Relaxed structures from a DFT study of an O vacancy near the interface of orthorhombic HfO2(100) on amorphous SiO2

They can include metastable forms and reference structures, such as a clean host or a free molecule. Learned potentials proposed many of the starting structures, and made any amorphous part.

A periodic cell (Hf50O173Si37, charge +2), relaxed in HSE06:
260
Lattice="11.2608 0 0 0.0512 11.2991 0 0 0 25.829" pbc="T T T"
O 2.991 6.006 0
O 9.678 7.885 0.011
O 11.138 10.197 0.039
O 6.812 1.075 0.225
O 9.174 2.122 0.153
O 5.007 7.661 0.219
O 5.123 4.216 0.337
O 0.456 6.801 0.261
O 7.316 8.863 0.307
O 2.422 10.924 0.372
Hf 2.336 1.816 0.985
Hf 9.258 4.106 1.027
Hf 1.263 5.075 1.025
Hf 3.566 9.292 1.047
Hf 11.256 8.55 1.198
Hf 4.652 5.888 1.255
Hf 6.807 10.645 1.325
Hf 10.387 0.624 1.434
Hf 5.764 2.726 1.355
Hf 8.216 7.337 1.387
O 4.154 1.616 1.848
O 8.758 10.784 1.766
O 10.985 3.804 1.89
O 6.561 6.24 1.895
O 1.876 8.45 1.857
O 7.581 3.353 2.179
O 5.259 10.039 2.404
O 0.876 1.087 2.451
O 2.031 3.316 2.513
O 3.068 5.528 2.471
O 8.869 5.565 2.596
O 4.157 7.819 2.621
O 9.864 7.91 2.55
O 10.966 10.211 2.66
O 6.402 1.009 2.751
O 0.695 6.205 2.925
O 7.468 8.707 2.943
O 9.718 1.756 3.009
O 5.229 4.053 2.966
O 2.98 10.707 3.024
Hf 4.546 0.492 3.65
Hf 7.014 5.094 3.604
Hf 2.409 7.313 3.596
Hf 0.271 2.841 3.656
Hf 9.232 9.648 3.719
Hf 7.898 1.78 3.994
Hf 3.4 4.056 3.986
Hf 10.256 6.29 4.037
Hf 5.63 8.542 3.95
Hf 1.238 10.826 3.987
O 3.508 1.99 4.503
O 10.326 4.245 4.529
O 5.807 6.492 4.463
O 1.242 8.752 4.484
O 8.083 11.072 4.523
O 7.279 3.531 4.948
O 0.493 1.275 5.014
O 2.752 5.791 5.03
O 9.524 8.066 5.044
O 5.044 10.297 5.017
O 1.664 3.532 5.228
O 8.416 5.795 5.194
O 3.918 8.045 5.229
O 6.157 1.28 5.329
O 10.666 10.33 5.251
O 6.932 8.79 5.649
O 9.132 2.019 5.711
O 4.665 4.254 5.694
O 0.188 6.521 5.718
O 2.466 11.055 5.704
Hf 2.286 1.791 6.285
Hf 9.053 4.059 6.269
Hf 4.543 6.31 6.253
Hf 0.061 8.596 6.267
Hf 6.812 10.837 6.279
Hf 10.298 0.626 6.61
Hf 5.797 2.856 6.649
Hf 1.337 5.106 6.649
Hf 8.064 7.386 6.587
Hf 3.623 9.631 6.608
O 6.373 6.214 7.105
O 1.898 8.527 7.128
O 4.095 1.74 7.199
O 10.88 3.961 7.159
O 8.625 10.79 7.166
O 0.809 1.128 7.578
O 3.116 5.649 7.641
O 9.845 7.922 7.62
O 5.376 10.196 7.63
O 7.573 3.422 7.657
O 8.721 5.653 7.807
O 4.243 7.941 7.845
O 10.979 10.165 7.801
O 1.969 3.374 7.921
O 6.477 1.146 7.963
O 0.751 6.232 8.336
O 7.477 8.529 8.318
O 9.717 1.743 8.401
O 5.211 3.937 8.413
O 3.054 10.777 8.362
Hf 4.708 0.625 8.945
Hf 0.17 2.864 8.93
Hf 6.892 5.186 8.886
Hf 2.486 7.383 8.861
Hf 9.172 9.689 8.861
Hf 1.207 10.763 9.136
Hf 10.149 6.377 9.157
Hf 7.88 1.904 9.33
Hf 5.659 8.655 9.284
Hf 3.401 3.996 9.359
O 1.197 8.712 9.644
O 5.653 6.563 9.684
O 10.249 4.32 9.794
O 3.511 1.937 9.999
O 8.24 11.211 9.955
O 0.624 1.203 10.081
O 2.718 5.801 10.238
O 9.54 8.12 10.206
O 5.153 10.427 10.215
O 10.649 10.324 10.328
O 7.258 3.686 10.368
O 8.351 5.942 10.362
O 3.851 8.165 10.549
O 6.154 1.437 10.624
O 1.582 3.521 10.606
O 11.24 6.528 10.992
O 6.956 8.91 10.95
O 9.094 2.193 11.126
O 4.626 4.277 11.059
O 2.225 10.775 11.115
Hf 4.424 6.375 11.44
Hf 0.098 8.614 11.394
Hf 2.143 1.515 11.496
Hf 8.987 4.252 11.452
Hf 9.913 0.399 11.638
Hf 6.681 10.906 11.657
Hf 1.22 5.257 11.835
Hf 8.17 7.522 11.809
Hf 5.872 3.011 12.104
O 6.34 6.352 12.15
O 1.761 8.171 12.311
O 10.809 3.984 12.447
Hf 3.266 9.438 12.358
O 0.254 1.471 12.576
O 8.421 11.028 12.572
O 2.985 5.789 12.835
O 9.822 8.174 12.848
O 8.745 5.777 12.938
O 10.974 10.286 12.895
O 3.404 0.922 12.961
O 5.125 10.301 13.043
O 6.024 1.218 13.13
O 1.89 3.24 13.236
O 7.441 3.778 13.201
O 4.572 7.695 13.191
Si 0.27 2.874 13.345
O 4.513 3.361 13.573
Si 6.066 7.201 13.573
O 7.264 8.232 13.554
Si 4.731 0.442 13.761
O 0.778 5.783 13.772
Si 10.29 9.272 13.952
Si 7.789 5.137 14.101
Si 2.247 6.071 14.331
O 2.632 9.785 14.259
Si 3.145 3.457 14.373
O 6.456 5.97 14.599
O 10.964 2.723 14.799
O 0.214 8.651 14.834
O 9.197 9.701 15.084
O 2.878 4.832 15.168
Si 1.77 8.851 15.227
O 2.436 7.372 15.262
O 4.644 0.502 15.393
O 8.707 5.029 15.43
O 2.834 2.294 15.463
O 0.351 0.338 15.949
Si 11.06 1.856 16.135
Si 4.029 1.675 16.353
O 5.126 2.863 16.498
O 9.401 7.447 16.512
Si 8.959 8.992 16.496
O 9.539 1.615 16.589
Si 9.356 5.811 16.69
O 1.53 9.465 16.773
O 10.77 5.124 17.07
O 7.479 9.263 17.113
O 0.607 2.746 17.206
Si 0.467 10.588 17.17
O 7.509 2.826 17.53
O 10.034 9.941 17.591
Si 6.008 3.302 17.762
O 3.542 1.317 17.877
Si 8.836 2.081 17.953
O 5.971 4.884 18.03
O 8.519 5.528 18.017
Si 11.121 3.891 18.08
O 0.614 0.188 18.493
O 6.765 7.266 18.619
Si 6.914 8.834 18.615
O 8.51 0.696 18.75
O 9.829 3.104 18.719
Si 7.132 5.731 18.766
O 5.492 2.532 19.07
Si 9.198 10.567 19.079
O 0.805 4.396 19.256
O 5.529 9.305 19.297
Si 4.12 1.751 19.357
O 8.147 9.442 19.498
O 1.526 6.93 19.667
O 1.222 9.498 19.806
Si 0.562 10.921 20.023
O 4.473 0.427 20.183
O 7.372 5.303 20.288
Si 1.295 5.467 20.329
O 10.242 10.704 20.269
O 3.266 2.648 20.425
Si 1.796 8.231 20.585
O 3.354 8.576 20.765
Si 4.93 8.879 20.767
O 2.72 5.091 20.953
O 1.112 0.547 21.158
O 5.158 4.27 21.22
O 5.63 7.548 21.353
Si 3.628 3.882 21.453
Si 6.671 4.656 21.572
O 0.25 5.597 21.561
Si 4.734 0.255 21.773
O 7.491 3.285 21.893
O 5.292 10.033 21.853
O 0.931 8.076 21.953
O 5.797 1.322 22.368
O 3.346 0.433 22.536
Si 1.77 0.704 22.627
Si 0.47 6.706 22.73
O 6.613 5.692 22.818
Si 7.054 2.146 22.928
Si 5.684 7.02 22.886
O 3.452 3.681 23.063
O 1.474 2.167 23.234
O 4.226 6.776 23.525
O 8.155 1.066 23.577
O 10.407 6.726 23.645
O 1.724 6.372 23.672
O 1.216 10.902 23.655
O 6.384 8.165 23.801
Si 2.606 2.882 24.195
O 6.989 2.936 24.408
Si 2.944 7.007 24.526
O 3.404 1.784 25.048
Si 7.908 1.734 25.053
O 2.778 8.511 25.094
Si 10.225 6.379 25.233
Si 5.962 8.685 25.246
Si 1.106 11.054 25.24
O 10.751 4.792 25.534
O 1.938 3.58 25.569
O 5.283 10.111 25.616
O 0.528 1.224 25.756
O 8.65 5.778 25.811

A periodic cell (Hf50O173Si37, charge +1, net moment 1 μB), relaxed in HSE06:
260
Lattice="11.2608 0 0 0.0512 11.2991 0 0 0 25.829" pbc="T T T"
O 9.678 7.943 0.004
O 11.224 10.18 0.025
O 6.777 1.023 0.082
O 2.909 5.984 0.148
O 4.977 7.609 0.217
O 7.277 8.822 0.244
O 9.337 1.867 0.253
O 0.385 6.753 0.303
O 4.943 4.149 0.374
O 2.506 10.905 0.397
Hf 9.107 4.097 0.944
Hf 2.415 1.82 0.965
Hf 1.125 4.965 1
Hf 3.586 9.267 1.091
Hf 11.276 8.543 1.197
Hf 5.904 2.772 1.317
Hf 4.644 5.842 1.3
Hf 6.837 10.652 1.256
Hf 10.459 0.577 1.432
Hf 8.217 7.36 1.397
O 8.789 10.69 1.736
O 4.25 1.608 1.778
O 10.886 3.694 1.852
O 6.575 6.189 1.88
O 1.884 8.415 1.885
O 0.96 1.073 2.447
O 7.674 3.307 2.378
O 2.024 3.364 2.447
O 5.322 10.038 2.381
O 3.181 5.543 2.626
O 8.871 5.571 2.569
O 4.173 7.848 2.643
O 9.894 7.89 2.553
O 6.487 0.995 2.687
O 11.017 10.17 2.668
O 0.721 6.123 2.934
O 5.292 4.02 2.978
O 7.489 8.652 2.961
O 3.038 10.677 3.028
O 9.779 1.61 3.088
Hf 4.614 0.503 3.594
Hf 0.265 2.822 3.616
Hf 7.042 5.087 3.632
Hf 2.431 7.286 3.612
Hf 9.255 9.647 3.706
Hf 7.934 1.791 4.002
Hf 3.429 4.045 4.006
Hf 10.269 6.267 4.019
Hf 5.651 8.545 3.957
Hf 1.281 10.819 3.981
O 3.507 1.958 4.455
O 10.315 4.214 4.52
O 5.82 6.491 4.475
O 1.265 8.739 4.501
O 8.083 11.049 4.517
O 0.52 1.27 5.011
O 7.284 3.541 5.024
O 9.538 8.064 5.043
O 5.06 10.306 5.003
O 2.752 5.791 5.098
O 1.682 3.525 5.212
O 8.442 5.795 5.198
O 3.939 8.041 5.239
O 10.685 10.326 5.246
O 6.166 1.285 5.289
O 9.139 2.014 5.738
O 4.673 4.246 5.7
O 0.184 6.506 5.718
O 6.936 8.787 5.668
O 2.467 11.04 5.716
Hf 2.297 1.782 6.264
Hf 9.069 4.06 6.278
Hf 4.555 6.312 6.264
Hf 0.076 8.589 6.257
Hf 6.827 10.842 6.261
Hf 10.323 0.619 6.599
Hf 5.833 2.857 6.645
Hf 1.357 5.104 6.65
Hf 8.087 7.39 6.586
Hf 3.64 9.63 6.603
O 6.395 6.21 7.108
O 1.911 8.522 7.134
O 4.112 1.736 7.176
O 10.895 3.957 7.162
O 8.64 10.785 7.16
O 0.827 1.131 7.578
O 9.861 7.928 7.628
O 5.391 10.2 7.627
O 7.6 3.425 7.691
O 3.14 5.639 7.673
O 8.742 5.66 7.817
O 4.257 7.941 7.847
O 10.996 10.168 7.802
O 6.494 1.151 7.941
O 1.978 3.375 7.918
O 0.762 6.238 8.337
O 7.496 8.527 8.325
O 9.734 1.741 8.408
O 5.23 3.939 8.409
O 3.067 10.776 8.363
Hf 4.716 0.637 8.932
Hf 0.176 2.866 8.926
Hf 6.908 5.196 8.889
Hf 2.491 7.395 8.864
Hf 9.188 9.697 8.859
Hf 1.22 10.772 9.138
Hf 10.165 6.392 9.168
Hf 7.893 1.914 9.326
Hf 3.408 4.018 9.337
Hf 5.676 8.666 9.278
O 5.665 6.573 9.682
O 1.207 8.724 9.66
O 10.273 4.33 9.816
O 8.244 11.218 9.947
O 3.512 1.949 9.977
O 0.626 1.212 10.085
O 2.711 5.811 10.242
O 9.552 8.135 10.22
O 5.152 10.435 10.215
O 10.661 10.336 10.335
O 7.262 3.701 10.383
O 8.367 5.953 10.372
O 3.86 8.172 10.534
O 6.154 1.453 10.596
O 1.591 3.525 10.616
O 4.624 4.297 11.037
O 11.251 6.542 11.008
O 6.963 8.923 10.952
O 9.101 2.206 11.124
O 2.253 10.811 11.113
Hf 4.427 6.386 11.428
Hf 0.104 8.634 11.422
Hf 2.148 1.549 11.492
Hf 8.994 4.263 11.464
Hf 9.926 0.412 11.642
Hf 6.69 10.928 11.644
Hf 1.209 5.249 11.846
Hf 8.188 7.537 11.822
Hf 5.876 3.046 12.078
O 6.344 6.346 12.15
O 1.781 8.22 12.319
Hf 3.305 9.465 12.325
O 10.787 3.984 12.506
O 0.267 1.483 12.587
O 8.419 11.057 12.566
O 2.976 5.811 12.818
O 9.845 8.176 12.877
O 10.944 10.303 12.907
O 3.433 1.017 12.954
O 8.749 5.792 12.955
O 6.055 1.271 13.1
O 5.136 10.366 13.054
O 7.44 3.793 13.196
O 4.585 7.716 13.17
O 1.843 3.291 13.278
Si 0.236 2.86 13.405
O 7.259 8.247 13.536
O 4.507 3.429 13.554
Si 6.071 7.208 13.562
Si 4.756 0.523 13.75
O 0.773 5.848 13.766
Si 10.279 9.291 13.994
Si 7.789 5.141 14.107
O 2.688 9.859 14.208
Si 2.246 6.14 14.308
Si 3.137 3.535 14.355
O 6.463 5.989 14.605
O 10.858 2.634 14.832
O 0.264 8.758 14.86
O 9.143 9.659 15.1
O 2.878 4.908 15.158
O 2.479 7.446 15.212
Si 1.841 8.94 15.207
O 4.738 0.689 15.382
O 8.69 4.977 15.444
O 2.835 2.379 15.454
O 0.307 0.321 15.998
Si 10.958 1.79 16.2
Si 4.075 1.848 16.324
O 9.401 7.399 16.389
O 5.051 3.154 16.506
Si 9.131 8.984 16.578
Si 9.367 5.812 16.66
O 1.735 9.557 16.74
O 9.449 1.569 16.765
O 10.79 5.128 17.033
O 0.53 2.708 17.233
Si 0.485 10.488 17.167
O 7.463 3.121 17.399
O 7.722 9.227 17.42
O 10.339 9.689 17.414
Si 5.974 3.62 17.739
O 3.612 1.43 17.832
Si 8.699 2.312 17.974
O 8.566 5.608 18.032
Si 11.11 3.913 18.062
O 6.023 5.201 18.131
O 0.638 0.064 18.537
O 9.764 3.256 18.728
Si 7.293 5.851 18.942
Si 7.027 8.937 18.867
O 8.092 1.201 19.017
O 5.481 2.779 19.025
O 5.427 9.05 19.168
Si 4.179 1.869 19.296
O 0.806 4.353 19.255
O 7.316 7.421 19.275
O 1.294 6.906 19.659
O 7.733 10.014 19.919
O 4.643 0.521 20.043
Si 0.33 10.943 20.047
Si 8.461 0.084 20.069
O 0.521 9.364 20.055
O 7.45 5.088 20.349
Si 1.248 5.437 20.334
O 3.256 2.656 20.387
O 3.058 8.716 20.415
O 10.035 11.279 20.439
Si 1.521 8.225 20.561
Si 4.66 8.734 20.587
O 2.732 5.133 20.871
O 1.139 0.417 21.139
O 5.132 4.215 21.253
O 5.194 7.395 21.321
Si 3.577 3.892 21.427
Si 4.709 0.149 21.607
Si 6.625 4.606 21.633
O 0.266 5.473 21.625
O 5.057 9.886 21.657
O 7.402 3.235 22.091
O 1.022 7.928 22.069
O 5.966 0.955 22.274
O 3.396 0.533 22.4
Si 7.364 1.68 22.364
Si 1.799 0.666 22.585
O 6.536 5.732 22.786
Si 0.474 6.579 22.805
Si 5.491 6.982 22.871
O 3.345 3.693 23.017
O 1.421 2.123 23.16
O 4.125 6.643 23.63
O 10.373 6.694 23.65
O 8.192 1.36 23.692
O 6.199 8.185 23.712
O 1.359 10.855 23.657
O 1.658 6.213 23.814
Si 2.525 2.858 24.147
Si 2.861 6.931 24.643
O 3.352 1.754 24.956
O 2.709 8.458 25.133
Si 7.976 1.874 25.229
Si 5.898 8.644 25.22
Si 1.211 11.028 25.245
Si 10.178 6.401 25.252
O 7.476 3.371 25.54
O 1.886 3.56 25.509
O 10.671 4.769 25.521
O 5.232 10.068 25.601
O 0.631 1.191 25.747
O 8.626 5.861 25.798

A periodic cell (Hf50O173Si37, charge +1, net moment 1 μB), relaxed in HSE06:
260
Lattice="11.2608 0 0 0.0512 11.2991 0 0 0 25.829" pbc="T T T"
O 9.669 7.966 0.02
O 11.201 10.211 0.047
O 6.74 1.077 0.121
O 2.904 6.019 0.122
O 4.963 7.643 0.224
O 9.299 1.896 0.274
O 0.379 6.773 0.307
O 7.267 8.852 0.292
O 4.908 4.16 0.403
O 2.486 10.932 0.419
Hf 9.099 4.108 0.943
Hf 2.415 1.839 0.971
Hf 1.121 4.978 0.981
Hf 3.579 9.302 1.107
Hf 11.273 8.564 1.203
Hf 5.903 2.794 1.332
Hf 4.632 5.873 1.287
Hf 6.827 10.7 1.258
Hf 10.438 0.607 1.434
Hf 8.214 7.374 1.412
O 4.245 1.617 1.796
O 10.889 3.706 1.849
O 8.774 10.71 1.758
O 6.565 6.198 1.885
O 1.879 8.433 1.899
O 7.676 3.327 2.404
O 5.334 10.056 2.398
O 0.953 1.09 2.454
O 2.027 3.383 2.451
O 3.185 5.562 2.622
O 8.868 5.588 2.579
O 9.901 7.904 2.563
O 6.483 1.019 2.712
O 4.171 7.87 2.654
O 11.009 10.19 2.678
O 0.723 6.134 2.94
O 5.295 4.023 3.011
O 7.499 8.632 3.004
O 3.038 10.687 3.034
O 9.778 1.631 3.104
Hf 4.613 0.518 3.603
Hf 0.268 2.838 3.614
Hf 7.041 5.098 3.635
Hf 2.428 7.298 3.611
Hf 9.251 9.659 3.712
Hf 7.934 1.81 4.012
Hf 3.432 4.058 4.002
Hf 10.271 6.279 4.019
Hf 5.653 8.556 3.964
Hf 1.276 10.835 3.98
O 3.506 1.971 4.466
O 10.315 4.226 4.526
O 5.818 6.5 4.489
O 1.268 8.751 4.51
O 8.085 11.062 4.532
O 0.523 1.283 5.017
O 7.286 3.557 5.044
O 5.063 10.317 5.014
O 2.758 5.801 5.099
O 9.544 8.075 5.054
O 1.683 3.538 5.214
O 8.444 5.808 5.206
O 6.167 1.297 5.304
O 3.941 8.051 5.253
O 10.688 10.338 5.253
O 4.669 4.253 5.716
O 0.19 6.514 5.725
O 6.935 8.797 5.687
O 2.47 11.049 5.721
O 9.14 2.025 5.754
Hf 2.304 1.794 6.263
Hf 9.075 4.071 6.28
Hf 4.563 6.318 6.263
Hf 0.082 8.597 6.255
Hf 6.833 10.852 6.265
Hf 10.328 0.628 6.599
Hf 5.84 2.869 6.649
Hf 1.366 5.11 6.646
Hf 8.091 7.399 6.586
Hf 3.645 9.64 6.603
O 6.398 6.217 7.121
O 1.917 8.53 7.144
O 4.121 1.74 7.183
O 10.906 3.963 7.166
O 8.644 10.792 7.174
O 0.831 1.137 7.577
O 9.865 7.933 7.633
O 5.395 10.207 7.631
O 7.609 3.431 7.704
O 3.147 5.646 7.681
O 8.746 5.666 7.818
O 11.002 10.171 7.805
O 1.998 3.377 7.913
O 4.263 7.951 7.862
O 6.507 1.156 7.953
O 0.774 6.239 8.344
O 7.501 8.534 8.341
O 9.745 1.738 8.424
O 5.241 3.943 8.422
O 3.077 10.783 8.373
Hf 4.729 0.639 8.927
Hf 0.193 2.87 8.92
Hf 6.916 5.199 8.891
Hf 2.502 7.397 8.862
Hf 9.196 9.699 8.858
Hf 1.227 10.77 9.129
Hf 10.172 6.391 9.159
Hf 7.905 1.919 9.329
Hf 3.42 4.022 9.34
Hf 5.68 8.671 9.282
O 5.672 6.577 9.698
O 1.214 8.72 9.661
O 10.268 4.328 9.802
O 3.536 1.95 9.99
O 8.26 11.218 9.973
O 0.658 1.21 10.077
O 9.558 8.132 10.219
O 5.179 10.444 10.212
O 2.735 5.819 10.252
O 10.671 10.336 10.34
O 7.275 3.701 10.391
O 8.373 5.953 10.373
O 6.175 1.454 10.614
O 1.598 3.535 10.588
O 3.871 8.185 10.57
O 11.262 6.541 11
O 6.964 8.917 10.972
O 9.108 2.201 11.142
O 4.639 4.291 11.059
O 2.25 10.784 11.122
Hf 4.446 6.389 11.443
Hf 0.114 8.627 11.403
Hf 2.173 1.528 11.476
Hf 9.011 4.262 11.457
Hf 9.919 0.404 11.645
Hf 6.7 10.921 11.648
Hf 1.244 5.262 11.821
Hf 8.184 7.528 11.812
Hf 5.898 3.031 12.083
O 6.361 6.347 12.166
O 1.775 8.196 12.334
Hf 3.287 9.454 12.36
O 10.829 3.988 12.45
O 0.277 1.472 12.571
O 8.432 11.033 12.588
O 3.002 5.801 12.834
O 9.836 8.173 12.854
O 10.967 10.296 12.924
O 3.425 0.94 12.956
O 8.766 5.782 12.954
O 6.052 1.237 13.112
O 5.144 10.321 13.054
O 1.921 3.26 13.192
O 7.46 3.781 13.215
O 4.596 7.7 13.206
Si 0.306 2.877 13.329
O 4.539 3.369 13.573
Si 6.086 7.199 13.585
O 7.286 8.228 13.57
Si 4.758 0.474 13.75
O 0.792 5.79 13.763
Si 10.291 9.264 13.966
Si 7.81 5.137 14.112
Si 3.158 3.468 14.345
Si 2.259 6.075 14.322
O 2.651 9.796 14.276
O 6.478 5.971 14.617
O 11.067 2.737 14.807
O 0.226 8.648 14.839
O 9.193 9.642 15.119
O 2.885 4.833 15.157
Si 1.784 8.846 15.22
O 2.453 7.37 15.26
O 4.691 0.579 15.384
O 2.805 2.296 15.419
O 8.721 5.023 15.451
O 0.321 0.302 15.968
Si 11.061 1.833 16.117
Si 4.01 1.728 16.326
O 9.501 1.651 16.463
O 5.013 2.997 16.513
Si 8.976 8.932 16.534
O 9.457 7.4 16.577
Si 9.371 5.764 16.733
O 1.537 9.431 16.779
O 10.778 5.055 17.102
O 7.487 9.125 17.159
Si 0.481 10.553 17.185
O 0.575 2.664 17.257
O 7.44 2.882 17.366
O 10.01 9.944 17.615
Si 5.966 3.364 17.749
O 3.529 1.326 17.833
Si 8.736 2.091 17.8
Si 11.064 3.805 18.111
O 5.987 4.924 18.142
O 8.536 5.456 18.059
O 0.717 0.119 18.505
O 8.337 0.698 18.538
O 9.728 3.033 18.665
Si 6.93 8.782 18.683
Si 7.209 5.663 18.912
O 6.99 7.231 18.922
O 5.511 2.5 19.027
Si 9.109 10.662 19.025
O 5.453 9.151 19.217
Si 4.125 1.726 19.311
O 0.684 4.257 19.353
O 8.071 9.569 19.545
O 1.327 6.818 19.653
O 0.807 9.342 19.842
Si 0.48 10.889 20.021
O 4.463 0.368 20.084
O 10.138 10.997 20.189
O 3.27 2.615 20.378
O 7.43 5.127 20.403
Si 1.206 5.369 20.372
Si 1.613 8.145 20.526
O 3.163 8.577 20.496
Si 4.752 8.756 20.654
O 2.686 5.053 20.893
O 1.156 0.389 21.168
O 5.131 4.243 21.191
O 5.357 7.424 21.333
Si 3.602 3.851 21.417
Si 4.737 0.154 21.668
Si 6.607 4.612 21.695
O 0.23 5.487 21.656
O 5.111 9.888 21.748
O 0.944 7.966 21.988
O 5.948 1.058 22.216
O 7.36 3.309 22.249
Si 7.442 1.697 22.281
O 3.407 0.492 22.477
Si 1.82 0.655 22.62
Si 0.441 6.633 22.794
O 6.494 5.724 22.86
Si 5.525 7.019 22.901
O 3.399 3.67 23.017
O 1.447 2.126 23.161
O 4.107 6.754 23.599
O 8.132 1.372 23.727
O 10.354 6.742 23.66
O 1.33 10.861 23.682
O 1.648 6.308 23.787
O 6.247 8.199 23.757
Si 2.551 2.864 24.147
Si 2.853 6.995 24.635
O 3.356 1.761 24.98
Si 7.937 1.911 25.221
O 2.689 8.51 25.159
Si 5.903 8.676 25.246
Si 10.168 6.426 25.258
Si 1.19 11.052 25.266
O 1.894 3.583 25.496
O 10.666 4.791 25.518
O 7.452 3.409 25.584
O 5.229 10.099 25.617
O 0.617 1.221 25.758
O 8.622 5.882 25.81
